First-principles data

Compound; Symmetry; Functional; Magnetic moment per atom [μB/atom]
lithium platinate; C2/m; DFT (r2SCAN); 0.0
Na3Mg2PCl4; R-3m; r2SCAN+rVV10; 0.0
Ca2SiB2O7; P21/c; DFT (r2SCAN); 0.0
CuRhSe4 (copper rhodium selenide); P21/c; DFT (r2SCAN); 0.0